| Compound | Symmetry | Method | DD-r²SCANH E<sub>g</sub>(min. direct) − E<sub>g</sub>(fundamental) [eV] |
|---|---|---|---|
| tetragonal Mg<sub>2</sub>GeSe<sub>4</sub> | I-42m | DD-r2SCANH with spin-orbit coupling | 0.25 |
| tetragonal La<sub>2</sub>O<sub>2</sub>Te | I4/mmm | DD-r2SCANH with spin-orbit coupling | 0.16 |
| triclinic Mg<sub>3</sub>W<sub>3</sub>Si<sub>4</sub>O<sub>10</sub>S<sub>6</sub>F<sub>2</sub> | P-1 | DD-r2SCANH with spin-orbit coupling | 0.47 |
| monoclinic Y<sub>2</sub>W<sub>3</sub>O<sub>12</sub> | C2/c | DD-r2SCANH with spin-orbit coupling | 0.09 |
| tetragonal BeAl<sub>2</sub>SiN<sub>4</sub> | I-42m | DD-r2SCANH | 0.00 |
| rhombohedral KBO<sub>2</sub> | R-3c | DD-r2SCANH | 0.00 |
| orthorhombic MgBeS<sub>2</sub> | Pca2<sub>1</sub> | DD-r2SCANH | 0.00 |
| GaRbCs2OS2 | P21/c | DD-r2SCANH with spin-orbit coupling | 0.12 |